Formula; Space group; System; Functional; Remark; Result
ordered Cd0.25Zn0.75S0.5Te0.5; Cm; substitutional copper on the zinc site (site 6 of 6), 1 in 12; DFT-PBEsol; -; computed energy of the lowest unoccupied state relative to the highest occupied state 0.000 eV
sulfur trioxide; P2_1/c; substitutional niobium on the sulfur site, 1 in 8; DD-RSH-CAM; -; "computed energy of the lowest unoccupied state relative to the highest occupied state 7.099 eV; M_tot per cell 1 Bohr magnetons; highest spin moment of any atom 0.789 Bohr magnetons"
Li2BaNb2O7; I4/mmm; neutral lithium antisite on the niobium site, 24-atom cell; DD-RSH-CAM; doubtful; "computed energy of the lowest unoccupied state relative to the highest occupied state 0.000 eV; M_tot per cell 4 Bohr magnetons; highest spin moment of any atom 0.903 Bohr magnetons"
ThTa2O7; P-1; neutral O vacancy (site 4 of 7), 40-atom cell; DD-r2SCANH; -; computed energy of the lowest unoccupied state relative to the highest occupied state 0.000 eV
titanium dioxide-II; Pbcn; substitutional rhenium on the titanium site, 1 in 8; DFT (LDA); -; computed energy of the lowest unoccupied state relative to the highest occupied state 0.137 eV
Cd5ZnS5Se; Cm; substitutional arsenic on the sulfur site (site 1 of 5), 20% As; hybrid DFT (HSE06); -; computed energy of the lowest unoccupied state relative to the highest occupied state 0.000 eV
beta-vanadium pentoxide; -; substitutional germanium on the oxygen site (site 5 of 5), 1 in 20; B3LYP; -; "computed energy of the lowest unoccupied state relative to the highest occupied state 1.254 eV; M_tot per cell 4 Bohr magnetons"
Bi2Fe4O9; Pbam; substitutional magnesium on the bismuth site, 1 in 4; HISS; not the ground state; "computed energy of the lowest unoccupied state relative to the highest occupied state 1.735 eV; M_tot per cell 39 Bohr magnetons; highest spin moment of any atom 4.232 Bohr magnetons"
CdHg2Te3; Pm; substitutional thallium on the mercury site (site 3 of 4), 1 in 8; optB88-vdW; -; computed energy of the lowest unoccupied state relative to the highest occupied state 0.000 eV
In12Ga12PN19As4; P3m1; -; N12-SX; -; computed energy of the lowest unoccupied state relative to the highest occupied state 0.000 eV
kesterite Cu2ZnGeTe4; -; substitutional zirconium on the zinc site, 1 in 4; DFT (r2SCAN); doubtful: the moment doesn't fit the electron count, so bands are partly filled on this k-mesh; computed energy of the lowest unoccupied state relative to the highest occupied state 0.000 eV
InGa4Te7; Pmn2_1; neutral gallium monovacancy (site 1 of 2), 24-atom cell; DFT-PBEsol; -; computed energy of the lowest unoccupied state relative to the highest occupied state 0.000 eV